Computed values

monoclinic Sr2Mg2P3 (strontium magnesium phosphide) in C2/m, No. 12 by r2SCAN shifted to the HSE06 gap → calculated onset above band gap 0.28 eV, onset of direct absorption at 10 per μm 2.49 eV, direct absorption at 589 nm 2.1 per μm, efficiency of an ideal solar cell 0.5 μm thick by direct absorption 21.3 %
monoclinic Na2CdZn2O4 (sodium cadmium zinc oxide) in C2/m, No. 12 by r2SCAN shifted to the HSE06 gap → calculated onset above band gap 0.47 eV, onset of direct absorption at 10 per μm 3.66 eV, direct absorption at 589 nm 0.00 per μm, efficiency of an ideal solar cell 0.5 μm thick by direct absorption 5.6 %
monoclinic KBiSnS3 (potassium bismuth tin sulfide) in P21/m, No. 11 by r2SCAN+rVV10 shifted to the HSE06 gap → calculated onset above band gap 0.31 eV, onset of direct absorption at 10 per μm 2.87 eV, direct absorption at 589 nm 0.00 per μm, efficiency of an ideal solar cell 0.5 μm thick by direct absorption 15.7 %
monoclinic Rb2TlCrBr6 (rubidium thallium chromium bromide) in P21/c, No. 14 by r2SCAN+U+rVV10 shifted to the HSE06 gap → calculated onset above band gap 0.02 eV, onset of direct absorption at 10 per μm 2.62 eV, direct absorption at 589 nm 0.00 per μm, efficiency of an ideal solar cell 0.5 μm thick by direct absorption 9.9 %
rhombohedral Cs4Y3NpSe8 (cesium yttrium neptunium selenide) in R-3m, No. 166 by r2SCAN+rVV10 shifted to the HSE06 gap → calculated onset above band gap 0.15 eV, onset of direct absorption at 10 per μm 3.83 eV, direct absorption at 589 nm 2.1 per μm, efficiency of an ideal solar cell 0.5 μm thick by direct absorption 22.3 %
trigonal MgTcBr6 (magnesium technetium bromide) in P-31m, No. 162 by r2SCAN+rVV10 shifted to the HSE06 gap → calculated onset above band gap 0.23 eV, onset of direct absorption at 10 per μm 2.96 eV, direct absorption at 589 nm 0.00 per μm, efficiency of an ideal solar cell 0.5 μm thick by direct absorption 8.9 %
Rb2MnGeTe4 in I-42m by r2SCAN+rVV10 shifted to the HSE06 gap → calculated onset above band gap 0.46 eV, onset of direct absorption at 10 per μm 2.20 eV, direct absorption at 589 nm 4.6 per μm, efficiency of an ideal solar cell 0.5 μm thick by direct absorption 19.7 %
monoclinic MgCrPuO6 (magnesium chromium plutonium oxide) in P21/c, No. 14 by r2SCAN shifted to the HSE06 gap → calculated onset above band gap 0.02 eV, onset of direct absorption at 10 per μm 2.86 eV, direct absorption at 589 nm 0.00 per μm, efficiency of an ideal solar cell 0.5 μm thick by direct absorption 10.9 %
rhombohedral KReF6 (potassium rhenium fluoride) in R-3m, No. 166 by r2SCAN shifted to the HSE06 gap → calculated onset above band gap 0.17 eV, onset of direct absorption at 10 per μm 6.23 eV, direct absorption at 589 nm 3.5 per μm, efficiency of an ideal solar cell 0.5 μm thick by direct absorption 7.1 %
Rb3NaMn2O8 in P-3m1 by r2SCAN+U shifted to the HSE06 gap → calculated onset above band gap 0.17 eV, onset of direct absorption at 10 per μm 3.66 eV, direct absorption at 589 nm 5.4 per μm, efficiency of an ideal solar cell 0.5 μm thick by direct absorption 13.8 %
orthorhombic Cs2OsO4 (cesium osmium oxide) in Cmcm, No. 63 by r2SCAN+rVV10 shifted to the HSE06 gap → calculated onset above band gap 0.12 eV, onset of direct absorption at 10 per μm 2.72 eV, direct absorption at 589 nm 0.00 per μm, efficiency of an ideal solar cell 0.5 μm thick by direct absorption 5.1 %
hexagonal ordered K2.5Na0.5P in P63/mmc, No. 194 by r2SCAN+rVV10 shifted to the HSE06 gap → calculated onset above band gap 0.18 eV, onset of direct absorption at 10 per μm 1.70 eV, direct absorption at 589 nm 26 per μm, efficiency of an ideal solar cell 0.5 μm thick by direct absorption 21.0 %